Calculated properties

HSE06 ΔSCF on r²SCAN+rVV10 geometries gives a C atom (bonded to 3 H and C; 1.4 Å above the adsorbate-free surface's top heavy atom; one of 2 alike) of intact adsorbed InEt3 on OH-terminated α-cristobalite SiO2(101) bearing 4.9 single Si–OH groups per square nanometer (adsorbed at a surface density of 0.61 × 10¹⁴ per cm²) (remark: not checked against measurements) a core-level C 1s binding-energy shift (relative to C bonded to 3 H and C in gaseous InEt3) of -0.90 eV.